Calculated properties

Calculations on NiAl (CsCl prototype), Σ5 (310)[001] symmetric tilt GB, Mo on Ni site (1 solute atom per 0.78 nm²) with PBEsol (remark: not checked against measurements) yield a segregation energy at the most stable site, relative to a substitutional site in bulk NiAl (negative = favorable segregation) of -1.05 eV.

Calculations on a short-circuited metal-ferroelectric-metal capacitor with (001)-oriented Pca21 Hf0.5Zr0.5O2 and RuAl(110) electrodes (8 cation planes thick, ordered alloy, CsCl-type RuAl strained to fit the film, abrupt single-domain model, polarization counted from cubic fluorite, with 1 O removed for each outermost cation at its top interface, polarized toward the top interface) with TASK on r²SCAN+rVV10 geometries (remark: not checked against measurements) yield an out-of-plane E-field in the film (negative if depolarizing) of -7.1 MV/cm.

With optB88-vdW on rev-vdW-DF2 geometries, we obtain for an ordered monolayer of the carboxylic acid C3H6O2 (R-COOH → RCOO* + ½ H2, R = ethyl) on bare Ni(111) (3.85 molecules per nm², 1 per cell) (remark: not checked against measurements) a grafting energy per molecule from the vapour onto the ungrafted surface (favourable when negative) of -1.13 eV.

With PW6B95-D3(BJ)//ωB97X-D3(BJ), we obtain for SiH2I2 + H2O2 → SiH2IOOH + HI (gas-phase protonolysis) (remark: the same calculation in ωB97M-V missed its lab check on activation energies; part of the path wasn't followed, so the barrier may be higher) an activation enthalpy at 298 K relative to the separated reactants on the singlet surface of 53.5 kJ/mol.

With HSE06, we obtain for N_Si associated with H near the interface between SiO2 and Si(001), model 2 (0.8 Å into the a-SiO2 from interface 1) (remark: one site in one model; one charge is only metastable; includes a wider rearrangement of the stack; this method missed its lab check) a (-1/-2) charge transition level above the Si VBM of 1.18 eV.

With HSE06, we obtain for a Li-for-Ga substitution complexed with a Mn-for-Ga substitution in hexagonal gallium mononitride (charge -2, spin 2, about Cs symmetry, nucleus: Ga with 4 N at 1.93 to 1.96 Å, 3.23 Å from the atom with the most spin, mean of 2 alike) a ⁶⁹Ga quadrupole coupling constant of -7.28 MHz, an asymmetry parameter of the electric-field-gradient (EFG) tensor of 0.34, a Voronoi atomic spin population ρ of 0.008 electrons, a s contribution to the site's PAW-sphere spin magnetisation of 0.003 electrons, an atomic p spin population ρp (PAW sphere) of 0.003 electrons and an atomic d spin population ρd (PAW sphere) of 0.002 electrons.

With r²SCAN on r²SCAN+rVV10 geometries, we obtain for intact adsorbed HfCp2Me2 on pristine ruthenium (0001) substrate (at a coverage of 0.99/nm²) (remark: partly dissociated, with a bond stretched by over 18%) a work function of the adsorbate-covered surface of 3.22 eV.

Calculations on the reaction W-O + HF → W-F + H-O of one molecule with one W-O bond in amorphous WO3 (at one 1.93 Å bond picked as typical, with the attacked W bonded to 6 O, and the leaving O to 2 W at an angle of 109° to the bond) with r²SCAN+rVV10 (remark: a learned potential made the glass; its cells are open ones, with large voids; the attacked bond doesn't fully break) yield a calculated HOMO–LUMO gap of the transition-state cell at Γ of 2.74 eV and a calculated HOMO–LUMO gap of the product cell at Γ of 2.79 eV.